Formula & Space group & System & Theory & Result \\
\hline
Mo₀.₂₅Rh₀.₇₅O₂ & P4₂/mnm & randomly substituted solid solution & r2SCAN+U & mean nearest neighbour distances (Mo–O) 1.97 Å; mean nearest neighbour distances (Rh–O) 1.98 Å \\
LuNi0.5Co0.5O3 & Pnma & random alloy & r2SCAN+U & mean nearest neighbour distances (Ni–O) 1.96 Å; mean nearest neighbour distances (Co–O) 1.94 Å \\